1. gaseous As(OEt), name: ethoxoarsenic: ωB97X-D3(BJ) zero-point energy 1.912 eV
2. reduced-density amorphous InGaZnO4 (ρ = 5.53 g cm⁻³), Ga atom (bonded to 4 O; 3.25 Å from the defect) at interstitial H (charge -1; as H on metal; nearest metals In at 1.8 Å, In at 2.3 Å, Ga at 3.2 Å, Zn at 3.5 Å and Ga at 3.5 Å): HSE06 on r2SCAN geometries (remark: such values missed their lab check; a learned potential made the glass; usually not the lowest form at this charge) quadrupole coupling C_Q of ⁷¹Ga -12.8 MHz
3. gaseous IF5, name: iodine pentafluoride: ωB97X-D3(BJ) shortest I-F distance (center to ligand) 1.824 Å, longest I-F distance (center to ligand) 1.881 Å, smallest F-I-F angle 83 degrees, largest F-I-F angle 165 degrees
4. AlN(10-10) with one OH on each surface Al atom and one H on each surface N atom, intact adsorbed HfCl4, coverage 1.08 × 10¹⁴ cm⁻²: r2SCAN on r2SCAN+rVV10 geometries (remark: the surface is metastable, as it has a lower form) shift of the vacuum level by the adsorbate (relative to the adsorbate-free surface) 1.58 eV